Within r2SCAN, the (11-20) surface of BaPtTe in P63/mmc (6.9 Å film) is found to have a mean nearest-neighbour distance of 2.854 angstrom, a z_max − z_min of the slab's atomic positions of 4.957 angstrom and a minimum atomic pair distance r_min of 2.554 angstrom. A (10-11) film of HfB2 (about 15 Å thick, with Ti for the outermost Hf) was studied in PBEsol, where its mean nearest-neighbour distance equals 1.999 angstrom, its z_max − z_min of the atomic positions equals 13.19 angstrom and its nearest-neighbour distance from a substitution site to the rest of the slab equals 2.336 angstrom. An ultrathin sheet of monoclinic ordered HfS1.5Te0.5 in C2/m (4 ML) was studied in HSE06+D3, where its mean nearest-neighbour distance equals 2.583 angstrom, its z_max − z_min of the atomic positions equals 22.41 angstrom and its mean layer spacing equals 6.266 angstrom. The (101) surface of WPt5Zn4 in P4/mmm (8.3 Å film) was studied in PBEsol, where its mean nearest-neighbour distance equals 2.581 angstrom, its z_max − z_min of the slab's atomic positions equals 8.057 angstrom and its minimum atomic pair distance r_min equals 2.542 angstrom. Within r2SCAN, the (11-20) surface plane of rhombohedral ScZrP2 in R-3m (3.7 Å thick film) is found to have a mean nearest-neighbour distance of 2.492 angstrom, a z_max − z_min of the slab's atomic positions of 2.166 angstrom and a minimum atomic pair distance r_min of 2.483 angstrom. Within HSE06, the (100) surface of Al2PAs in Pmn21 (7.9 Å film) is found to have a mean nearest-neighbour distance of 2.350 angstrom, a z_max − z_min of the slab's atomic positions of 6.463 angstrom and a minimum atomic pair distance r_min of 2.294 angstrom. Within r2SCAN, the (100) surface plane of orthorhombic LaGa2Al4 in Cmmm (6.3 Å thick film) is found to have a mean nearest-neighbour distance of 2.716 angstrom, a z_max − z_min of the slab's atomic positions of 4.618 angstrom and a minimum atomic pair distance r_min of 2.464 angstrom. The (101) surface of Rh5Zn in P4/mmm (10.5 Å film) was studied in r2SCAN, where its mean nearest-neighbour distance equals 2.600 angstrom, its z_max − z_min of the slab's atomic positions equals 9.414 angstrom and its minimum atomic pair distance r_min equals 2.559 angstrom.